First-principles data

When V5As4 (space group I4/m) is calculated with r2SCAN meta-GGA, the formation energy from the elements is -0.60 eV per atom.
When Be11SnSe12 (space group P-31m, No. 162) is calculated with HSE06 hybrid DFT, the theoretical band gap Eg is 0.00 eV.
We ran r2SCAN+rVV10 on BeGaPTe (space group R3m, No. 160) and found that its mass density is 4.65 g/cm^3, its formation energy with respect to competing phases is 14 meV atom⁻¹ and its atomisation energy per atom is 3.72 eV per atom.
We ran r2SCAN meta-GGA on the (001) surface of Mg4BeGa4 (space group C2/m) and found that its surface formation energy is 0.99 J/m2.